Calculated properties

## polar orthorhombic (Pca21) Hf0.5Zr0.5O2 with Y on 3.12% of the cation sites and P on 3.12% of the cation sites, stress-free, one quasi-random Hf15Zr15YPO64 cell, single domain, axis 1 the long one and 3 along the polarization as counted from fluorite
r²SCAN results
remark: not checked against measurements
elastic constant C11: 325 GPa
elastic constant C22: 366 GPa
elastic constant C33: 363 GPa
elastic constant C23: 131 GPa
elastic constant C13: 105 GPa
elastic constant C12: 127 GPa

## Ga atom dissolved interstitially in amorphous Ti37Al27C36, relaxed from the largest voids, site-averaged
r²SCAN results
remark: not checked against measurements; a learned potential made the glass; an estimate, as the glass settled further at some sites
solution energy (against bulk Ga): 0.44 eV

## 3C-SiC, gold atom occupying a silicon lattice site (AuSi), μ_tot(q = +1) = 2 μB, μ_tot(q = 0) = 3 μB
DD-r²SCAN results
remark: such values missed their lab check
vertical emission energy if radiative (electron capture at charge +1): 1.71 eV
vertical photoionization energy (electron release from charge 0): 2.16 eV
vertical emission energy if radiative (hole capture at charge 0): 0.44 eV
vertical photoionization energy (hole release from charge +1): 0.89 eV

## rutile TiO2 (space group P42/mnm), Mg on Ti's site, net spin 1 μB at charge -1 and 0 μB at charge -2
HSE06 + one-dimensional multiphonon theory results
remark: one charge is never the lowest (negative U); depends on the cell's size; the host also self-traps holes; from an extrapolated curve; other routes probably dominate; such values missed their lab check badly, and real capture can be far faster
direct multiphonon capture cross-section at 300 K (hole capture at charge -2): 9e-17 cm²
direct multiphonon capture cross-section at 150 K (hole capture at charge -2): 1.4e-18 cm²
direct multiphonon capture cross-section at 450 K (hole capture at charge -2): 5.3e-16 cm²
direct multiphonon capture coefficient at 300 K (hole capture at charge -2): 6.5e-10 cm³/s
activation energy of the capture cross-section near 300 K (hole capture at charge -2): 0.13 eV

## MoO2Br2 adsorbed on H-precovered (14.8 nm⁻²) Si-terminated Mo3Si(110), in-plane cell area 1.35 nm²
RPBE//rev-vdW-DF2 results
remark: the same calculation in rev-vdW-DF2 missed its lab check on clean surfaces; the layer rearranges into a higher form than its reference, and a lower one may exist
adsorption energy (negative if bound): -0.97 eV

## zinc-blende GaP (space group F-43m), Cd on Ga's site
HSE results
remark: may be too deep; not checked against measurements
transition level above valence band (0/-1): 0.24 eV
transition level below conduction band (0/-1): 2.02 eV
experiment: GaP (F-43m): defect level above the valence band = 0.0965 eV (for Cd, acceptor ionization energy); GaP (zincblende, F-43m): defect level above the valence band = 0.1022 eV (for Cd, acceptor, Ga site)

## Ga1 In1 O4 Zn1, primary knock-on oxygen atom, layered, ordered Ga/Zn sites, lattice constants b < a < c, 2 Ga + 2 Zn neighbours, 182 atoms, T = 0 K, PKA direction [1 -0.3 -0.75], 42° from the nearest bond direction, impact parameter 0.3 Å on the O atom 2.6 Å along the path, single run with E_PKA = 24.8 eV
HSE06 on r²SCAN geometries results
remark: not checked against measurements; may be off, as a trajectory didn't conserve energy well; may depend on the k-points and the cell's size
potential energy over the perfect crystal's (at the trajectory's highest frame): 17.12 eV

## anatase-type TiO2 with Ti-site co-doping by 4 Zn and 8 Ta per 12 formula units, minimum-energy configuration among those examined, no residual stress, sp. gr. P-1
GGA-PBEsol results
remark: not checked against measurements
lowest zone-center optical phonon (36-atom cell, no LO-TO splitting): 51 cm-1
highest zone-center optical phonon (36-atom cell, no LO-TO splitting): 932 cm-1